DFT results

We ran r2SCAN-D4/SMD//B3LYP-D4 on Si-Cl bond cleavage in SiH(SiH3)2-Cl (cluster model of halogen-etched Si) by aqueous OH⁻ (explicit solvation by 3 extra waters, 1 molar etchant, direct channel, not via an adduct) (remark: this method missed its lab check; no saddle was found, so a constrained structure stands in for it; in ωB97M-V/SMD it lies below a neighboring minimum, so is no barrier from that side) and found that its activation free energy with respect to the isolated reactants at 25 °C (Si–Cl scission with Si–O formation and H transfer) is 35.8 kJ/mol.

We ran HSE06 ΔSCF on r2SCAN geometries on a Ga atom (with a share of the trapped electrons; neighbours O at 1.94, 1.97, 2.01 and 2.02 Å; nearest metal In at 2.77 Å; 4.69 Å from the defect) at interstitial H (charge -1; as a hydroxyl; nearest metals In at 2.6 Å, In at 2.6 Å, Zn at 2.7 Å, In at 2.8 Å and In at 2.8 Å) in amorphous In-Ga-Zn-O (In:Ga:Zn = 4:1:1) (remark: not checked against measurements; a learned potential made the glass; metals trap two of the electrons, and in HSE06 such forms are almost never as stable as charge +1; without the cell's charged background, about 0.2 eV higher per unit of positive charge) and found that its Ga 2p core-level shift (CLS) from the mean Ga binding energy in the pristine film is -0.02 eV.

We ran r2SCAN+rVV10 on a C atom (in C8H10O2Ru; bonded to 3 H and C; 3.3 Å above the adsorbate-free surface's top heavy atom) of the adsorbed product of the step Ru(dmbd)(CO)3 → Ru(dmbd)(CO)2* + CO* (dmbd = 2,3-dimethylbutadiene) on bare TiN(100) (coverage 0.86 per nm²) (remark: the product may have lower forms) and found that its C-H bond length (min) is 1.09 angstrom, its longest C-H bond distance is 1.10 angstrom and its interatomic distance between bonded C atoms is 1.50 angstrom.

When gaseous CClBr3 (name: tribromochloromethane) is calculated with CCSD(T)//ωB97X-D3(BJ) (remark: not checked against measurements), the VEA is 0.51 eV and the adiabatic electron affinity Eea is 1.46 eV.